1. Ag6Cu [#148]: PBEsol elastic constant C33 193.3 GPa, elastic constant C44 27.51 GPa, Poisson's ratio (Hill average) 0.385, longitudinal speed of sound in a polycrystal 3.943 km/s, transverse speed of sound in a polycrystal 1.703 km/s, elastic Debye temperature 227.5 K
2. Ba2Pt2Pd2Sb3 [I-4m2]: PBEsol elastic constant C33 140.7 GPa, elastic constant C44 30.90 GPa, Poisson's ratio (Hill average) 0.344, longitudinal speed of sound in a polycrystal 3.684 km/s, transverse speed of sound in a polycrystal 1.795 km/s, elastic Debye temperature 205.8 K
3. BiSF [#129], on the lattice of YSF: PBEsol elastic constant C33 243.3 GPa, elastic constant C44 46.72 GPa, Poisson's ratio (Hill average) 0.338, longitudinal speed of sound in a polycrystal 5.164 km/s, transverse speed of sound in a polycrystal 2.555 km/s, elastic Debye temperature 340.6 K
4. Pb5Bi2OSe [#123]: PBEsol elastic constant C33 106.5 GPa, elastic constant C44 8.51 GPa, Poisson's ratio (Hill average) 0.348, longitudinal speed of sound in a polycrystal 2.765 km/s, transverse speed of sound in a polycrystal 1.334 km/s, elastic Debye temperature 145.2 K
5. Pd2Sn3 [#194]: PBEsol elastic constant C33 172.7 GPa, elastic constant C44 39.56 GPa, Poisson's ratio (Hill average) 0.355, longitudinal speed of sound in a polycrystal 4.052 km/s, transverse speed of sound in a polycrystal 1.920 km/s, elastic Debye temperature 232.6 K
6. Hf5Zn4Al [#123]: r²SCAN elastic constant C33 132.8 GPa, elastic constant C44 85.65 GPa, Poisson's ratio (Hill average) 0.350, longitudinal speed of sound in a polycrystal 4.029 km/s, transverse speed of sound in a polycrystal 1.935 km/s, elastic Debye temperature 248.0 K
7. Hf5Ru3 [P4/mmm], on the lattice of Ti5Ru3: PBEsol elastic constant C33 479.1 GPa, elastic constant C44 150.5 GPa, Poisson's ratio (Hill average) 0.321, longitudinal speed of sound in a polycrystal 5.607 km/s, transverse speed of sound in a polycrystal 2.880 km/s, elastic Debye temperature 392.9 K
8. Hf2ZrSiS8 [#111]: PBEsol elastic constant C33 169.0 GPa, elastic constant C44 21.35 GPa, median energy of the optical transitions 3.855 eV, Poisson's ratio (Hill average) 0.382, longitudinal speed of sound in a polycrystal 5.306 km/s, transverse speed of sound in a polycrystal 2.318 km/s
9. Ca2TeF2 [#164]: PBEsol elastic constant C33 117.5 GPa, elastic constant C44 36.61 GPa, Poisson's ratio (Hill average) 0.271, longitudinal speed of sound in a polycrystal 4.768 km/s, transverse speed of sound in a polycrystal 2.672 km/s, elastic Debye temperature 324.5 K
10. Sc2Rh4CdAl [P4/mmm]: PBEsol elastic constant C33 255.0 GPa, elastic constant C44 87.17 GPa, Poisson's ratio (Hill average) 0.303, longitudinal speed of sound in a polycrystal 5.595 km/s, transverse speed of sound in a polycrystal 2.976 km/s, elastic Debye temperature 399.2 K
11. Lu4FeZn3 [#123]: r²SCAN elastic constant C33 114.3 GPa, elastic constant C44 62.43 GPa, Poisson's ratio (Hill average) 0.260, longitudinal speed of sound in a polycrystal 3.775 km/s, transverse speed of sound in a polycrystal 2.150 km/s, elastic Debye temperature 263.2 K
12. CsPtF6 [#166]: PBEsol elastic constant C33 30.94 GPa, elastic constant C44 2.00 GPa, Poisson's ratio (Hill average) 0.350
13. Ca2CuGa3Al4 [#115]: r²SCAN elastic constant C33 153.7 GPa, elastic constant C44 32.86 GPa, Poisson's ratio (Hill average) 0.264, longitudinal speed of sound in a polycrystal 5.501 km/s, transverse speed of sound in a polycrystal 3.114 km/s, elastic Debye temperature 385.1 K
14. SrLa2Se2F4 [#139], on the lattice of SrLa2S2F4: r²SCAN elastic constant C33 149.7 GPa, elastic constant C44 53.88 GPa, Poisson's ratio (Hill average) 0.295, longitudinal speed of sound in a polycrystal 5.370 km/s, transverse speed of sound in a polycrystal 2.896 km/s, elastic Debye temperature 366.8 K
15. MgCd2ZnS4 [#111], on the lattice of MgCd2ZnSe4: PBEsol elastic constant C33 51.11 GPa, elastic constant C44 28.64 GPa, Poisson's ratio (Hill average) 0.225, longitudinal speed of sound in a polycrystal 4.194 km/s, transverse speed of sound in a polycrystal 2.498 km/s, elastic Debye temperature 277.4 K
16. RbYbSe2 [#194], on the lattice of KYbSe2: PBEsol elastic constant C33 88.40 GPa, elastic constant C44 34.66 GPa, Poisson's ratio (Hill average) 0.266, longitudinal speed of sound in a polycrystal 3.765 km/s, transverse speed of sound in a polycrystal 2.126 km/s, elastic Debye temperature 234.0 K